Computed values

PET-OMAD-S (machine-learned potential) predicts that WMoSi4 (space group Cmmm) has a formation energy of -0.5 eV per atom.
DFT (LDA) predicts that Ga5ScN6 (space group P3m1) (remark: doubtful: it includes the strain energy of another functional's geometry) has a formation energy of -0.9 eV per atom.
rev-vdW-DF2 predicts that HfGeTe4 (space group Cmc21) has a formation energy of -0.5 eV per atom.
DFT (LDA) gives V3Sb2Se3 (space group P-62m) (remark: doubtful: it includes the strain energy of another functional's geometry) a formation energy of -0.2 eV per atom.
LAK predicts that Ni2Pt2SiGe3 (space group Pm) (remark: doubtful: it includes the strain energy of another functional's geometry) has a formation energy of -0.3 eV per atom.
r²SCAN+D3(BJ) gives MgSiN2 (space group P-6m2) a formation energy of -0.7 eV per atom.
MACE-MPA-0+D3(BJ) (machine-learned potential) predicts that MgCd3S2Se2 (space group Cmm2) has a formation energy of -0.8 eV per atom.
DFT (PBEsol) predicts that Sn2Cu3Co3 (space group R3m) has a formation energy of 0.1 eV per atom.